free-standing ZrO$_{2}$ slab (parent phase: monoclinic P21/c, orientation: (-101), cation layers: 8), after adsorption of 1 HCl per 35 Å² on each of the two surfaces by r2SCAN+rVV10 (remark: not checked against measurements; sensitive to the arrangement of H) → absolute vacuum-level difference between the two surfaces 0.00 eV, ionization potential change ΔI compared with the bare slab (bulk valence band top to vacuum level, both faces averaged) 1.48 eV
free-standing HfO$_{2}$ slab (parent phase: monoclinic P21/c, orientation: (100), cation layers: 6), after adsorption of 2 NH$_{3}$ per 27 Å² on each of the two surfaces by LDA on r2SCAN+rVV10 geometries (remark: not checked against measurements; sensitive to the arrangement of H) → absolute vacuum-level difference between the two surfaces 0.02 eV
free-standing Hf$_{0.5}$Zr$_{0.5}$O$_{2}$ slab (parent phase: monoclinic P21/c, orientation: (010), cation layers: 6), cations ordered in alternating Hf and Zr planes, 1 HCl per surface, in-plane cell area 27 Å² by r2SCAN on r2SCAN+rVV10 geometries (remark: not checked against measurements; sensitive to the arrangement of H) → absolute vacuum-level difference between the two surfaces 0.04 eV